Calculated properties

tetragonal Hf5In in P4/mmm, (110) surface, 6.6 Å film by MS-B86bl => electronic DOS in a window of about ±0.2 eV centered on the Fermi energy 1.074 states/eV per atom